Calculated properties

Crystal; Symmetry; Case; Method; Remark; Result
amorphous ternary oxide containing gallium and zinc in a mole ratio of 2 to 1; -; "Zn atom (neighbours O at 1.93, 1.95, 1.99 and 2.01 Å; nearest metal Zn at 2.86 Å; 4.47 Å from the defect) at an O vacancy holding two H (charge +1; as two H on metals; the missing O was bonded to 2 Ga and 1 Zn; nearest metals Zn at 1.8 Å, Ga at 1.9 Å, Ga at 2.2 Å, Ga at 3.0 Å and Ga at 3.3 Å)"; r2SCAN; "a learned potential made the glass; the structure isn't a minimum in HSE06; the isotropic part lacks core polarization; this form is never the stable one in HSE06"; "A_iso(⁶⁷Zn) -5.6 MHz; principal ⁶⁷Zn hyperfine coupling constant of smallest magnitude -2.2 MHz; intermediate-magnitude principal value of the ⁶⁷Zn hyperfine tensor -6.2 MHz; largest-magnitude ⁶⁷Zn A-tensor principal component -8.5 MHz"
amorphous SiO2 with 4.1 OH per nm²; -; "etch step (*O)2SiF2 + H2O(g) → (*O)SiF2(OH) + *OH (H2O breaking the Si-O back bond; once the site has reacted with 1 HF), at a site where one Si atom starts bonded to F at 1.57, F at 1.57, O at 1.61, O at 1.61 Å, 1.45 nm² cell"; r2SCAN+rVV10; "one patch of a glass that a learned potential made; one site of one small amorphous model; the surface is metastable, as it has a lower form"; "transition-state Bader charge of the reacting Si atom 3.37 e; transition-state Bader charge of the reacting H atom 0.65 e"
reaction Ta((CH3)3CN)(N(CH3)2)3(g) + 2 SiH3CH3(g) → TaSi2(s) + CH3C(CH2)CH3(g) + 1/3 CH3CHCH2(g) + 3 CH3NCH2(g) + HCN(g) + 13/2 H2(g); -; -; r2SCAN+rVV10//rev-vdW-DF2; this method missed its lab check, putting depositions too far uphill; "ΔEel for the reaction 7.62 eV; reaction Gibbs energy at 200 °C with all gaseous species at partial pressures of 1 bar 0.90 eV; reaction Gibbs energy at 300 °C with all gaseous species at partial pressures of 1 bar -0.27 eV; reaction Gibbs energy at 400 °C with all gaseous species at partial pressures of 1 bar -1.44 eV"
CoSi; P2_13; tantalum dopant on a silicon site; r2SCAN + defect scattering theory; "not checked against measurements; only the initial slope, as a whole at.% may add far less; may not be converged with the cell's size"; residual resistivity increase per at.% of defects, dilute limit 78.6 μΩ cm per at.%
gaseous ReI5; -; -; ωB97M(2)//PBE0-D3(BJ); -; broken-symmetry singlet–triplet energy difference, E(BS singlet) − E(triplet) 22.9 kJ/mol
adlayer of iPr-dad on Ni(111); -; 1.32 nm² cell, iPr-dad: 1,4-diisopropyl-1,4-diazabutadiene; RPBE//rev-vdW-DF2; not checked against measurements; "mean energy of adsorption per adsorbed species at 0.8 nm⁻² (more negative = stronger binding, zero = unbound) -0.11 eV; mean energy of adsorption per adsorbed species at 1.5 nm⁻² (more negative = stronger binding, zero = unbound) 0.22 eV; mean energy of adsorption per adsorbed species at 2.3 nm⁻² (more negative = stronger binding, zero = unbound) 1.37 eV"
monoclinic HfO2; -; titanium dopant on a hafnium site neighboring the nitrogen interstitial, global-minimum configuration found for each charge state; DD-r2SCAN; not checked against measurements; "relaxation volume at charge +1, Fermi level at the top of the valence band -4.0 Å3; relaxation volume in charge state +1 with the Fermi level at the conduction band minimum -2.7 Å3; biaxial strain coefficient of the formation energy ((001) plane, tensile strain positive) in charge state +1, Fermi energy at the valence-band maximum 20 meV/%; strain sensitivity of the charged-state formation energy at the VBM, q = +1, uniaxial tensile stress along [100], signed per unit tensile strain 55 meV/%"
isolated F⁰–Pb⁰ atom pair; -; for the lowest-energy unrestricted determinant found; scalar-relativistic r2SCAN; spin-contaminated, so the true ground state's may differ; net number of unpaired spins at a separation of 0.35 Å 1
amorphous ternary oxide containing indium and zinc in a mole ratio of 1 to 3; -; "Zn atom (bonded to 4 O; 3.12 Å from the defect) at interstitial H (charge +1; as a hydroxyl; nearest metals Zn at 2.3 Å, Zn at 2.4 Å, Zn at 2.4 Å, Zn at 2.6 Å and Zn at 2.6 Å)"; r2SCAN; "not checked against measurements; a learned potential made the glass; without the cell's charged background, about 0.2 eV higher per unit of positive charge; with the core hole its sign may differ"; "initial-state ΔBE(Zn 1s) vs. the Zn mean in the defect-free film -0.02 eV; change in the atom's initial-state Zn 1s binding energy on introducing the defect 0.06 eV"
reaction Ta(N(CH3)2)3(NH2)* → Ta(N(CH3)2)3(NH)* + H* on N-terminated ε-TaN(10-11); -; -; r2SCAN+rVV10//rev-vdW-DF2; the same calculation in rev-vdW-DF2 missed its lab check; reaction barrier measured from the adsorbed reactant 0.87 eV
ionizing electron–GaCl(NH2) collision in the gas phase that yields the GaCl cation, a neutral NH2 fragment and 2 free electrons; -; -; B2GP-PLYP-D3(BJ)//ωB97X-D3(BJ); not checked against measurements; thermochemical threshold at 0 K 11.21 eV
the reaction cyclo[C(CH2CH3)(SiH)CHCHCHCH]* → cyclo[C(CH2CH3)(Si)CHCHCHCH]* + H* on Ni-terminated δ-Ni2Si(100) (axes b < a < c); -; -; harmonic transition-state theory on rev-vdW-DF2; this method missed its lab check on barriers; "200 °C forward rate constant, log10(k/s⁻¹) 13.0; 300 °C forward rate constant, log10(k/s⁻¹) 13.1; 400 °C forward rate constant, log10(k/s⁻¹) 13.1; common logarithm of the rate constant of the back reaction in s⁻¹ per site, at 300 °C and unit coverages 11.3"
polar Pca2₁ phase of HfO2 with 6.25 cat.% Fe and compensating vacancies on 1.56% of O sites; -; zero pressure, one Hf30Fe2O63 SQS; r2SCAN; not checked against measurements; "bulk modulus (Voigt–Reuss–Hill average) 192 GPa; G_VRH 104 GPa"
AlNi; Pm-3m; under [111] uniaxial tensile stress; r2SCAN; -; "length of the most stretched Ni–Al bond at 0% tensile strain 2.477 Å; length of the most stretched Ni–Al bond at 1% tensile strain 2.502 Å; length of the most stretched Ni–Al bond at 2.5% tensile strain 2.539 Å; length of the most stretched Ni–Al bond at 5% tensile strain 2.601 Å; length of the most stretched Ni–Al bond at 7.5% tensile strain 2.663 Å; length of the most stretched Ni–Al bond at 10% tensile strain 2.725 Å"
gas-phase dissociative electron attachment e⁻ + MgHEt → MgEt⁻ + H; -; -; PBE0-D3(BJ)//ωB97X-D3(BJ); not checked against measurements; thermochemical threshold at 0 K 1.92 eV
aqueous complexation reaction [Al(H2O)6]³⁺ + SO4²⁻ = [Al(SO4)(H2O)5]⁺ + H2O; -; ligand, in any protonation state: sulfate; r2SCAN-D4/SMD//B3LYP-D4 with 12 explicit outer waters; "the same calculation in ωB97M-V/SMD missed its lab check; the method's mean absolute error on like measurements is 1.9 log units"; log stability constant (log₁₀ K) at 25 °C 5.2
C; Fd-3m; Cl on C's site, charge +1, spin 1, about C2v symmetry, nucleus: Cl with 4 C at 1.69 to 2.03 Å, part of the defect, 2.03 Å from the atom with the most spin; HSE06; "the isotropic part lacks core polarization; in a test radical the isotropic part was over 25% off the all-electron value"; "smallest-magnitude principal component of A(³⁵Cl) 250 MHz; intermediate-magnitude principal value of the ³⁵Cl hyperfine tensor 270 MHz; largest-magnitude principal value of the ³⁵Cl hyperfine tensor 286 MHz"
amorphous ternary oxide containing gallium and zinc in a mole ratio of 5 to 1; -; "Ga atom (neighbours O at 1.82, 1.82 and 1.90 Å; H at 1.98 Å; nearest metal Ga at 2.73 Å; 1.61 Å from the defect) at an O vacancy holding one H (charge 0; as H on metal; the missing O was bonded to 3 Ga and 1 Zn; nearest metals Ga at 1.6 Å, Ga at 1.9 Å, Ga at 2.3 Å, Zn at 2.7 Å and Ga at 3.4 Å)"; LAK on r2SCAN geometries; "not checked against measurements; a learned potential made the glass; the isotropic part lacks core polarization; this form is never the stable one in HSE06"; "isotropic hyperfine parameter for ⁶⁹Ga 462 MHz; smallest-magnitude principal value of the ⁶⁹Ga hyperfine tensor 422 MHz; ⁶⁹Ga HFC tensor principal value of intermediate magnitude 428 MHz; largest-magnitude principal value of the ⁶⁹Ga hyperfine tensor 537 MHz"
TiO2:Al,Ta (rutile, 1 Al_Ti + 1 Ta_Ti in 8 f.u.); -; most stable candidate in the search, -2% biaxially strained (001) layer with Cm symmetry, rutile prototype axes with b ≥ a, monodomain at 0 K with no strain relaxation; r2SCAN+rVV10 with PBEsol's Born charges and ε∞; "this method missed its lab check; the cell is polar, so this may be a frozen ferroelectric's response; undoped rutile TiO2 comes out much too soft"; "minimum eigenvalue of the total (electronic + ionic) dielectric tensor 75.8; intermediate principal static dielectric constant 85.7; highest principal value of the static permittivity tensor 166"
substitutional F at the Si site 2.6 Å below the Si/Ti-terminated Ti5Si3(0001) surface; -; fluorine relaxes away from the ideal site; RPBE on rescaled rev-vdW-DF2 geometries; the same calculation in rev-vdW-DF2 missed its lab check on pure metals; substitution energy of F for Si (F referenced to gas-phase HF minus ½ H2, Si to solid Si) 2.49 eV
aqueous Ti-O scission with HF2⁻ as the etching species (Ti(OH)2F-OTi(OH)3 cluster for TiO2); -; extra explicit waters: 3, etchant: 1 M, path: new group binds to the metal first; PBE0-D3(BJ)/SMD//B3LYP-D4; "this method missed its lab check; includes the metal's uptake of water; the metal may hold too few waters; forms with a further bridge, which can be much lower, were left out"; "G_rel of the reactant complex (RC) at 25 °C, with the infinitely separated reactants set to zero -2.6 kJ/mol; ΔG_TS1 referenced to the separate reactants (Ti–F bond making and H transfer, T = 25 °C) 8.3 kJ/mol; ΔG of the first intermediate (bond unbroken, new non-aqua ligand on the metal) vs. separated reactants at 25 °C -38.5 kJ/mol; Gibbs energy at 25 °C of the second transition state, where the titanium–fluorine bond forms, referenced to infinitely separated reactants -7.4 kJ/mol; relative Gibbs energy ΔG of INT2 (bond uncleaved, incoming non-water group bound to the metal, 25 °C, separated reactants as zero) -56.6 kJ/mol; Gibbs free energy of TS3 (Ti-O bond cleavage) relative to the separated reactants at 25 °C -1.2 kJ/mol"
near-interface Si dangling-bond defect backed by one N and two C at nitrided SiO2 on 4H-SiC(11-20); -; 0.7 Å into the 4H-SiC from interface 2, Fermi level at the VBM of 4H-SiC, against H2 molecules; HISS; "one site in one model; not checked against measurements"; "E^f (q = +1), H-passivated site as reference 0.06 eV; E^f (q = 0), H-passivated site as reference 1.72 eV; E^f (q = -1), H-passivated site as reference 4.95 eV"
gas-phase DEA reaction SiH(NH2) + e⁻ → Si(NH2) + H⁻; -; -; PBE0-D3(BJ)//ωB97X-D3(BJ); not checked against measurements; thermochemical threshold at 0 K 2.45 eV
CO2 adsorbate on Si(111) with a complete Si–H termination layer; -; non-dissociative adsorption, θ = 0.87 nm⁻²; RPBE-D3//r2SCAN+rVV10; not checked against measurements; energy of adsorption, negative when adsorption is favorable -0.14 eV